Computed values

Q: What does PBEsol ΔSCF on r2SCAN geometries give for a H interstitial defect complexed with a missing S atom (H_i–V_S) in sphalerite (zinc sulphide) (charge -1, atom: Zn with 3 S at 2.43 to 2.69 Å and 1 Zn at 2.44 Å, 1.9 Å from the defect) (remark: such values missed their lab check, which had only other elements)?
A: The Zn 2p binding energy shift with respect to the pristine bulk is -0.96 eV.

Task: estimate the HSE06 ΔSCF on r2SCAN geometries result for a Zn atom (neighbours O at 1.94, 1.99, 2.02 and 2.08 Å; nearest metal Ga at 3.08 Å; 3.8 Å from the defect) at an O vacancy (charge +2; the missing O was bonded to 1 In, 2 Ga and 1 Zn; nearest metals In at 2.0 Å, Ga at 2.0 Å, Zn at 2.2 Å, Ga at 2.4 Å and Ga at 3.4 Å) in a-InGaZnO (In:Ga:Zn = 2:3:1) (remark: not checked against measurements; a learned potential made the glass; includes a lasting rearrangement of the glass; without the cell's charged background, about 0.2 eV higher per unit of positive charge).
Answer: Zn 2p BE shift vs. mean Zn BE of the defect-free film 0.15 eV